Simulation summary

With r2SCAN on HSE06 geometries, we obtain for Si on C's site next to vanadium (V, which isn't a vacancy) on Si's site in 4H-SiC in P63mc (4H polytype, charge -1, spin 1, on the quasi-cubic site of C and the quasi-cubic site of Si, about C3v symmetry, nucleus: Si with 4 C at 1.83 to 1.94 Å and 1 V at 2.64 Å, 2.64 Å from the atom with the most spin, mean of 3 alike) (remark: the isotropic part lacks core polarization) an isotropic hyperfine constant a(²⁹Si) of -8.87 MHz and an A_dip(²⁹Si) (A∥ = A_iso + 2A_dip) of -0.52 MHz.
Calculations on Ag on Si's site in diamond cubic Si in Fd-3m (charge +1, spin 1, about Cs symmetry, nucleus: Si with 3 Si at 2.33 to 2.36 Å and 1 Ag at 2.47 Å, 4.12 Å from the atom with the most spin, mean of 2 alike) with HSE (remark: the ground state is unsure; the isotropic part lacks core polarization) yield an isotropic hyperfine constant a(²⁹Si) of -43.6 MHz and an A_dip(²⁹Si) (A∥ = A_iso + 2A_dip) of -17.3 MHz.